formula; symmetry; system; functional; remark; highest zone-center phonon [cm⁻¹]
AlGa2PSb2; I-4m2, No. 119; -; DFT-LDA; without LO-TO splitting; 360
Ca2AlF8; C2/m, No. 12; shear strain of +1.5% between the [100] and [010] directions; SevenNet-0 (machine-learned potential); without LO-TO splitting; 543
RbICl2; P63/mmc; on the lattice of KICl2; HSE06 hybrid DFT; without LO-TO splitting; 298
Ti2SSe2Te; P3m1; on the lattice of Hf2SSe2Te; rVV10; without LO-TO splitting; 270